Simulation summary

* Y$_3$SnSe$_2$ (#15): r2SCAN+rVV10 plasma frequency 3.61 eV, rms Fermi velocity 6.96 ×10⁵ m/s, resistivity times mean free path 26.8 ×10⁻¹⁶ Ω m², lowest plasma frequency 3.30 eV, highest plasma frequency 3.76 eV, resistivity times mean free path along best axis 24.4 ×10⁻¹⁶ Ω m²